Calculated properties

HSE06 predicts that Sr₃Pb(CO₃)₄ [R32] has a computed band-gap energy of 5.65 eV.
HSE06 gives C₁₂H₈O₂ [P2₁/c] a computed band-gap energy of 1.55 eV.
HSE06 gives K₃NaHf₂Se₆ [C2/m] a computed band-gap energy of 2.59 eV.
r²SCAN+rVV10 gives KMgNpTe₃ [P2₁/m] a computed band-gap energy of 1.29 eV.
HSE06 gives FrInSn [P4/nmm] a computed band-gap energy of 0.00 eV.
r²SCAN+U predicts that NaMn₃(CO₃)₄ [R32] has a computed band-gap energy of 0.00 eV.
HSE06 gives LaYO₃ [Ibca] a computed band-gap energy of 5.23 eV.
HSE06 gives LaCrIrO₆ [P3̄1c] a computed band-gap energy of 1.28 eV.
HSE06 predicts that TiPd₄Au₄ [I4/mmm] has a computed band-gap energy of 0.00 eV.
HSE06 gives Tb3SbO7 [Cmcm] (remark: 4f levels left out) a computed band-gap energy of 4.68 eV.
HSE06 predicts that C₈H₂₀AlNO [P1̄] has a computed band-gap energy of 6.07 eV.
HSE06 predicts that C₂₃H₁₄Br₂O [P1̄] has a computed band-gap energy of 3.29 eV.